Computed values

| formula | symmetry | functional | remark | energy of mixing from Ti4MoNi and Ti4MoPt in the P4/mmm structure [meV/atom] |
|---|---|---|---|---|
| Ti<sub>8</sub>Mo<sub>2</sub>NiPt | #139 | vdW-DF3-opt2 | doubtful: the cell and its end members may not have kept one structure | -3.042 |